## monoclinic HfO2 (P21/c), Mo on Hf's site, charge +1, spin 1/2, about C1 symmetry, nucleus: Hf with 7 O at 2.03 to 2.24 Å, 3.29 Å from the atom with the most spin
PBEsol on HSE06 geometries results
remark: hardly checked against measurements for such a metal; the isotropic part lacks core polarization
¹⁷⁷Hf isotropic hyperfine parameter a_iso: 10.6 MHz
axial hyperfine constant b of hafnium-177 with A∥ = a + 2b: 0.60 MHz